Computed values

Formula	Case	Method	r_Ir–O (bond cleaved in the reaction) [angstrom]	Mayer bond index of the Ir-O bond that the reaction cleaves	r_B–H (bond cleaved in the reaction) [angstrom]	Mayer bond index of the B-H bond that the reaction cleaves	d(Ir–H) for the bond formed by the reaction [angstrom]	Mayer bond order of the Ir–H bond formed in the reaction
transition state of the gas-phase ligand exchange Ir(hfac)(CO)2 + BH3 → IrH(CO)2 + BH2OC(CF3)(CHC(CF3)(O))	singlet path, step 1 of 2; hfac: hexafluoroacetylacetonate	ωB97X-D3(BJ)	2.10	0.63	1.23	0.89	2.25	0.07